rock-salt BaO (temperature: 300, carriers: holes, doping: 19) was studied in DFT (r2SCAN), where its second-best-axis μ$_p$ at 300 K computed with AMSET equals 8 cm²/(V s), its fraction of hole scattering due to polar phonons in the pure crystal at 300 K equals 98 %, its inverse hole lifetime due to polar phonons in the impurity-free crystal at 300 K equals 196.4 per ps, its hole drift mobility μ computed using AMSET at a carrier density of 10¹⁹ cm⁻³ and 300 K equals 14 cm²/(V s), its AMSET electrical conductivity at 300 K for a hole concentration of 10¹⁹ cm⁻³ equals 22 S/cm and its doping-optimised p-type AMSET power factor along the most favourable axis at 300 K equals 33.5 μW/(cm K²).